Computed values

- hexagonal lanthanum sesquioxide, electrons in the conduction band: r²SCAN + SOC S (600 K, doping 1e+18 cm⁻³) -769 uV/K, S (600 K, doping 1e+19 cm⁻³) -570 uV/K, S (600 K, doping 1e+20 cm⁻³) -374 uV/K, S (600 K, doping 1e+21 cm⁻³) -185 uV/K